First-principles data

We ran r²SCAN on HSE06 geometries on a defect pair of a boron dopant on a silicon site and a carbon dopant on a silicon site in beta-Si3N4 (charge state 0, total spin 1/2, approximate point group C1) and found that its net spin magnetization summed over all B sites is 0.00 electrons, its net spin magnetization summed over all C sites is 0.00 electrons, its net spin magnetization summed over all N sites is 0.99 electrons and its net spin magnetization summed over all Si sites is 0.01 electrons.
When (2,4-dimethylpentadienyl)(ethylcyclopentadienyl)ruthenium adsorbed on bare RuO2(110) (adsorbed without dissociation, 0.85/nm²) is calculated with rev-vdW-DF2, the shortest C(adsorbate)-Ru(surface) bond length is 2.24 Å.
When a Si atom (bonded to 2 O at 1.62 to 1.76 Å and 2 W at 2.36 to 2.85 Å; 1.9 Å into the amorphous SiO2 from the electrode's outer plane) in a stack of W(110)/a-SiO2/W(110) stack with 1.8 extra O atoms per nm² is calculated with DFT (r2SCAN) (remark: one small model of the interface; the stack has a lower, rebuilt form), the Bader atomic charge QB(Si) in the electronic ground state is 1.35 e and the electron gain on the core-hole atom in bands within about 1 eV of the Fermi level is 0.02.
We ran r²SCAN on HSE06 geometries on a lanthanum dopant on a hafnium site in monoclinic HfO2 (charge +1, spin 1, about C1 symmetry, nucleus: Hf with 7 O at 2.02 to 2.45 Å, 2.05 Å from the atom with the most spin) (remark: a lower, rearranged state exists) and found that its ∫(ρ↑ − ρ↓) dV over the atom's Voronoi cell is -0.012 electrons.
When the reaction B-N + NH3 → B-NH2 + H-N of one molecule with one B-N bond in sp²-bonded a-BN (bond selected as typical, B–N distance 1.46 Å, first shell of 3 N for the attacked B and 3 B for the leaving N, B–N–B angles involving the bond 106°, 128°) is calculated with r²SCAN+rVV10 (remark: barely checked against measurements; the glass is a bond-switching model; other bonds change too; probably about 0.2 eV too low, to judge by coupled cluster on molecules; the highest of 2 saddles), the ΔE‡ (relative to the separated gas molecule and glass) is 1.99 eV.
We ran hybrid DFT (HSE06) on lanthanum and niobium co-doped tetragonal-phase HfO2 (P42/nmc), at 6.25% and 6.25% of cation sites, respectively (unstressed, disorder represented by a single Hf28La2Nb2O64 quasirandom cell) (remark: not checked against measurements; the tetragonal cell is distorted, and is tetragonal only on average) and found that its calculated band gap (counting any defect levels) is 4.97 eV.
We ran RPBE//rev-vdW-DF2 on MoO2Cl2(a) → MoO2Cl(a) + Cl(a) on the Mo(110) surface with a preadsorbed silicon density of 10.7 atoms/nm² (lateral cell area: 1.12 nm²) and found that its energy of the activated complex relative to the reactant in the gas phase is -0.64 eV and its ΔETS relative to the clean surface (gas-phase reference for both) is 1.76 eV.
When gaseous WI5 (name: tungsten pentaiodide) is calculated with CCSD(T)//ωB97X-D3(BJ) (remark: not checked against measurements; probably a little low, as the bonds to iodine come out too short), the vertical electron affinity EA_v is 3.05 eV and the VDE (anion) is 3.44 eV.
We ran rev-vdW-DF2 on NH3/Ir(211) (lateral cell area: 1.09 nm²) and found that its work function at an adsorbate density of 7.3 nm⁻² is 2.23 eV and its q_Bader per adsorbate (average, 7.3 nm⁻²) is 0.04 e.
When oxygen in an interstitial position in OsSi (Pm-3m) is calculated with r²SCAN + defect scattering theory (remark: not checked against measurements; spin-orbit coupling would change it), the residual resistivity per atomic percent in the dilute limit is 25.7 μΩ cm per at.%.
When an O atom (bonded to 1 Ga and 2 Zn; 2.59 Å from the defect) at an O vacancy (charge +2; the missing O was bonded to 1 Ga and 2 Zn; nearest metals Zn at 2.1 Å, Ga at 2.5 Å, Zn at 2.5 Å, Ga at 2.6 Å and Ga at 3.7 Å) in amorphous Ga-Zn oxide (Ga:Zn = 1:2) is calculated with DFT (r2SCAN) (remark: not checked against measurements; a learned potential made the glass; without the cell's charged background, about 0.2 eV higher per unit of positive charge; with the core hole its sign may differ), the O 1s binding energy shift in the initial-state approximation, relative to the O mean in the pristine film is 0.03 eV and the O 1s binding energy shift in the initial-state approximation, relative to the same atom without the defect is 0.42 eV.
We ran harmonic transition-state theory on RPBE//rev-vdW-DF2 on SiHCl3* dissociation to SiHCl2* + Cl* at the (0001) surface of cobalt (remark: it probably has a faster way to split; the saddle is mainly another motion than the bond's breaking; a reactant or product has no intact minimum; further bonds break past the saddle) and found that its log10 of the reaction probability per incident gas molecule at 300 °C is -14.8.
When HNEtMe adsorbed on amorphous SiO2 with 4.1 OH per nm² (coverage 0.69 per nm², reacted: C3H10N (with H from the surface, unbound)) is calculated with r²SCAN+rVV10 (remark: this method missed its lab check; one small patch, and a learned potential made the glass; the surface is metastable, as it has a lower form; other products may be lower), the adsorption energy of the reacted state relative to the gas-phase molecule (negative if exothermic) is -1.14 eV.
We ran DFT (r2SCAN) on InGaZnO4:Si (R3m, 25% substitution on the Zn site, [Si] = 3.1×10²¹ cm⁻³) (Ga and Zn ordered into separate layers, periodic impurities in the neutral charge state, lattice vectors from r2SCAN before doping, SOC off) (remark: not checked against measurements) and found that its dopant-induced CB edge shift (host-core reference) is -0.265 eV, its fraction of spectral weight preserved at the conduction band edge is 95 % and its Si character at the bottom of the conduction band is 1.6 %.
When the 24 Ga atoms in non-crystalline InGaZnO4 formed by cooling at 270 kelvin per picosecond (undefected host, quenched structure no. 5) is calculated with r²SCAN with semicore states (remark: such values missed their lab check; a learned potential made the glass), the avg. ⁷¹Ga QCC magnitude (C_Q, all sites) is 20.8 MHz, the mean abs(C_Q) of ⁷¹Ga (16 sites, Ga–O CN = 4) is 20.0 MHz and the mean abs(C_Q) of ⁷¹Ga (8 sites, Ga–O CN = 5) is 22.3 MHz.
When the gas-phase reaction Cu(OiPr) → Cu(OH) + propene is calculated with CCSD(T)//PBE0-D3(BJ) (remark: not checked against measurements; a large T1 diagnostic), the ΔH(298 K) of reaction is 64.3 kJ/mol.
When P substituting for Co at the Σ5 (310)[001] symmetric tilt grain boundary in fluorite CoSi2 (areal solute density 1.12 atoms/nm²) is calculated with r²SCAN + Landauer transport (remark: this method missed its lab check on pure metals' clean boundaries; a lower structure may exist; may not be converged), the RA_doped − RA_clean is 0.33 fΩ m², the AR is 2.68 fΩ m², the average reflection probability R is 68.1 % and the Landauer conductance per unit area is 0.2539 ×10¹⁵ S/m².
We ran r²SCAN with HSE06 band edges on interstitial Pt in C (Fd-3m) (remark: a lower state may be missing; spin-orbit coupling matters here, and is left out; less sure for a partly filled d or f shell; a charge may not be stable; the host's gap may be too narrow; not converged with the cell's size) and found that its (2−/1−) charge transition level above the VBM is 5.09 eV and its (2−/1−) charge transition level below the CBM is 0.21 eV.
When Gd,Si-codoped t-ZrO2 (P42/nmc) with 12.5% Gd and 6.25% Si on the cation sublattice and 3.12% of O sites vacant for charge compensation (unstressed, disorder represented by a single Zr26Gd4Si2O62 quasirandom cell) is calculated with r²SCAN+rVV10 (remark: the tetragonal cell is distorted, and is tetragonal only on average), the effective number of nearest neighbors of Gd is 7.4, the average length of bonds to Gd is 2.334 Å, the effective number of nearest neighbors of Zr is 6.5, the average length of bonds to Zr is 2.146 Å, the effective number of nearest neighbors of Si is 4.0 and the average length of bonds to Si is 1.658 Å.
We ran r²SCAN ΔSCF on an O atom (neighbours Ga at 1.93 Å (which has 5 O), Zn at 1.93 Å (4 O), In at 2.13 Å (5 O); 3.11 Å from the defect) at an O vacancy holding two H (charge 0; as two H on metals; the missing O was bonded to 4 In; nearest metals In at 2.1 Å, In at 2.2 Å, In at 2.6 Å, In at 2.6 Å and In at 3.3 Å) in amorphous In-Ga-Zn oxide (In:Ga:Zn = 4:2:3) (remark: not checked against measurements; a learned potential made the glass) and found that its O 1s core-level binding energy shift relative to the O average in the defect-free film is -0.69 eV.
When the gas-phase reaction Cd(NEt2)2 → CdH(NEt2) + EtN=CHMe is calculated with transition-state theory on ωB97M-V//PBE0-D3(BJ) (remark: not checked against measurements), the log10 k_uni (s⁻¹) in the high-pressure limit at 200 °C is -6.4, the log10 k_uni (s⁻¹) in the high-pressure limit at 300 °C is -2.9 and the log10 k_uni (s⁻¹) in the high-pressure limit at 400 °C is -0.5.
When the aqueous reaction H2O + SiF3(OB(OH)2) → B(OH)3 + SiF3(OH) (undissociated molecules at 1 mol/L in pure water, no explicit solvent) is calculated with ωB97M-V/SMD//B3LYP-D4 (remark: checked against only a few measurements), the reaction free energy at 25 °C is -14.6 kJ/mol and the electronic energy change of the reaction is 1.0 kJ/mol.
We ran DFT-PBEsol on wurtzite GaN with B on 16.7% of the cation sites ((0001) film at -3% biaxial strain, one quasi-random Ga40B8N48 cell) (remark: the same calculation in r2SCAN+rVV10 missed its lab check) and found that its εxx^∞ (x ⊥ c) is 5.57 and its high-frequency dielectric constant parallel to the c axis is 6.17.
We ran ωB97M-V/SMD//B3LYP-D4 with no outer waters on the aqueous conversion of [Ni(C7H5N2)(H2O)5]⁺ (octahedral, triplet, ligand bound by 1 ring N) to [Ni(C7H6N2)(OH)(H2O)3]⁺ (square pyramidal, triplet, ligand bound by 1 ring N, protonated at ring N) (balanced by liquid water; ligand, in any protonation state: benzimidazole) (remark: not checked against measurements) and found that its ΔG° at 25 °C is 15.6 kJ/mol.
We ran r²SCAN+rVV10 on the reaction Si-N + NH3 → Si-NH2 + H-N of one molecule with one Si-N bond in hydrogenated silicon nitride glass (SiN:H, H atomic fraction 20%) represented by Si44N62H26 (bond selected as typical, Si–N distance 1.75 Å, first shell of 4 N for the attacked Si and 3 Si for the leaving N, Si–N–Si angles involving the bond 116°, 125°) (remark: not checked against measurements; the glass is a bond-switching model) and found that its pre-reactive complex energy relative to the separated reactants (free molecule and empty glass) is -0.25 eV.
When migration of the Bi_Si–Va_Si pair in 4H-SiC (P63mc) (path: the lowest for long-range travel within one plane, charge +1) is calculated with hybrid DFT (HSE06) (remark: a rival form or path lies close; not checked against measurements), the volume of migration, defined as +∂Em/∂p is 11.7 Å^3.
When CsCl-type RuSi (Pm-3m) is calculated with DFT-PBEsol (remark: not checked against measurements), the EPC constant λ is 0.136, the λtr is 0.135 and the logarithmically averaged phonon energy ħω_log is 19.8 meV.
When a defect pair of a substitutional gold atom and fluorine in an interstitial position in Si (charge state 0, C1 symmetry) is calculated with HSE06 at r²SCAN's lattice (remark: the ground state's spin is unsure; further local modes may be missing), the d(F–Si) at the defect (64-atom host supercell, 1 k-point) is 1.614 Å.
When (Ca, Si) co-doped layered hexagonal GaN with 4.17% Ca and 4.17% Si on the cation sites, layers held flat (unstressed, disorder represented by a single Ga44Ca2Si2N48 quasirandom cell) is calculated with HSE06 on r²SCAN+rVV10 geometries (remark: this method missed its lab check), the calculated band gap (counting any defect levels) is 2.67 eV.
When the reaction [C2H3O2]* + HfCp2Me2 → Me* + [C2H3O2]Hf(C5H5)2Me* (HfCp2Me2 = bis(cyclopentadienyl)dimethylhafnium) at a full inhibitor layer of acetic acid (bound by AcOH → C2H3O2* + ½ H2; 7.4 per nm²) on bare W(110) surface (cell footprint 1.48 nm², gas pressure set to 10 Pa) is calculated with transition-state theory on optB88-vdW//r²SCAN+rVV10 (remark: not checked against measurements; from a constrained structure, not a true saddle; with estimated vibrations), the Ea(from adsorbed state, 250 °C) in the Arrhenius rate law is 7.16 eV, the base-10 logarithm of the unimolecular rate constant from the adsorbed state in s⁻¹ at 250 °C is -58.9 and the log10 of the reaction probability at 250 °C is -71.7.
When a free-standing 1.18 nm thick (100) film of Pt (Fm-3m) (6 atomic layers) is calculated with PBEsol + non-self-consistent spin-orbit coupling, the DOS at EF is 1.80 states/(eV atom).
We ran LAK on r²SCAN geometries on an O atom (bonded to 4 Ga; 2.34 Å from the defect) at an O vacancy (charge 0; the missing O was bonded to 3 Ga; nearest metals Ga at 1.3 Å, Ga at 1.7 Å, Ga at 2.4 Å, Ga at 3.3 Å and Ga at 3.7 Å) in Ga2O3 with an amorphous structure (remark: such values missed their lab check; a learned potential made the glass) and found that its ¹⁷O quadrupole coupling constant (C_Q) is -1.88 MHz.